First-principles data

formula & space group & case & method & approximate Cu share of the projected DOS at the Fermi level [%] & approximate Ag share of the projected DOS at the Fermi level [%] \\
\hline
Cu (copper) & Fm$\bar{3}$m & Ag randomly substituted for Cu, 5.8 per 100 lattice sites & r2SCAN on PBEsol geometries & 95 & 5 \\